## CuHg2AlS4 in I-4, (110) surface, ending in half a plane of CuHg over S, from the bulk band edges
HSE06 results
ionization energy: 6.8 eV

## Ba2Si3O8 in P21/c, (100) surface, ending in O over Ba
r2SCAN results
shift of the outer O atoms toward the vacuum, relative to the slab midplane: -0.08 Å

## LaVxY1−xO3 (x = 0.5) in Pnma, randomly mixed alloy
r2SCAN+U results
volume per atom: 14 A^3/atom

## rubidium ruthenate (Rb2RuO4) in Pnma, (101) surface, terminated by half a plane of O, with half a plane of O and RuO2 beneath
r2SCAN results
shift of the outer O atoms toward the vacuum, relative to the slab midplane: -0.26 Å